Calculated properties

Crystal	Space group	Functional	Remark	Result
tetragonal CdPd5Sb	P4/mmm, #123	r2SCAN meta-GGA	-	density 10.50 g/cm³; mean distance to the nearest neighbour 2.694 Å; lattice constant a 4.065 Å; lattice constant c 7.333 Å; mean distance from the Cd site to its 12 nearest neighbours 2.856 Å
hexagonal AlAgNb4C2	P-6m2, #187	r2SCAN meta-GGA	-	density 7.401 g/cm³; mean distance to the nearest neighbour 2.359 Å; lattice constant a 3.125 Å; lattice constant c 14.08 Å; mean distance from the Ag site to its 12 nearest neighbours 3.051 Å
orthorhombic Co2WY2	Immm, #71	r2SCAN meta-GGA	-	density 8.547 g/cm³; mean distance to the nearest neighbour 2.615 Å; lattice constant a 3.891 Å; lattice constant b 5.370 Å; lattice constant c 8.918 Å; mean distance from the W site to its 4 nearest neighbours 2.395 Å
MgMn2Sn2O5	Cm	DFT (PBEsol)	not the ground state	density 4.670 g/cm³; mean distance to the nearest neighbour 1.989 Å; lattice constant a 13.75 Å; lattice constant b 3.259 Å; lattice constant c 9.615 Å; β of the conventional cell 131.8 °
scheelite lutetium niobate	I4_1/a, #88	HSE06 hybrid DFT	-	density 7.697 g/cm³; mean distance to the nearest neighbour 1.935 Å; lattice constant a 5.138 Å; lattice constant c 10.85 Å; mean distance from the Nb site to its 4 nearest neighbours 1.863 Å
orthorhombic Ga2MgTe4	Ama2, #40	r2SCAN meta-GGA	-	density 4.890 g/cm³; mean distance to the nearest neighbour 2.639 Å; lattice constant a 8.700 Å; lattice constant b 8.727 Å; lattice constant c 12.06 Å
tetragonal Fe4USi4	I4/m, #87	DFT (PBEsol)	not the ground state	density 8.048 g/cm³; mean distance to the nearest neighbour 2.319 Å; lattice constant a 7.580 Å; lattice constant c 4.121 Å; mean distance from the Si site to its 4 nearest neighbours 2.259 Å
tetragonal GaTlRb2Cl6	P4/mmm, #123	r2SCAN meta-GGA	-	density 3.580 g/cm³; mean distance to the nearest neighbour 2.787 Å; lattice constant a 5.423 Å; lattice constant c 10.37 Å; mean distance from the Ga site to its 2 nearest neighbours 2.279 Å